rev-vdW-DF2//r²SCAN+rVV10 gives the etch step F2(g) → F (on a further Si) + F (on its neighbour Ge and a further Si), with the surface's Ge-Si parted (the first reaction of F2 near the Ge-Ge back bond of (*Ge)2GeF2; once the site has reacted with 1 F2) on Si0.5Ge0.5(100)(2×1) with one F per dimer atom (cell area 1.22 nm²) (remark: not checked against measurements; one random arrangement of the alloy) an adsorption energy before reaction (negative if bound) of -0.11 eV and a reaction energy ΔEr from the isolated reactants to the product of -5.65 eV. rev-vdW-DF2//r²SCAN+rVV10 predicts that the reaction B2H6(g) → BH3* + BH3(g) (dissociative adsorption) at the two atoms of one dimer (bare Si and bare Si) on otherwise chlorine-covered silicon (001)-(2×1) surface (surface supercell of 2.36 nm²) (remark: not checked against measurements) has an adsorption energy before reaction (negative if bound) of -0.46 eV and a ΔE_rxn from the separated reactants to the separated products of -0.02 eV. RPBE//r²SCAN+rVV10 predicts that the etch step (*O)2TiF2 + HCl(g) → (*O)TiClF2 + *OH (HCl breaking the Ti-O back bond; once the site has reacted with 1 HF; Ti in place of the reacting Si atom; the site also has a dative bond to *OH) on α-cristobalite SiO2(101) with 4.9 single silanols per nm² (1.63 nm² cell) (remark: not checked against measurements) has a reactant adsorption energy (negative if bound) of -0.10 eV and an energy of the product state with respect to the non-interacting reactants of 0.31 eV. HSE06-D3(BJ)//r²SCAN+rVV10 predicts that the reaction GeH4(g) → GeH3* + H* (dissociative adsorption; GeH3 goes to the Ge rest atom and H to the Ge adatom) at an adatom and the nearest rest atom (bare Ge and bare Ge) on clean Ge(111)-2×2 with adatoms (1.66 nm² cell) (remark: not checked against measurements) has an adsorption energy before reaction (negative if bound) of -0.39 eV and an overall reaction energy, from the separated reactants to the product of -1.24 eV.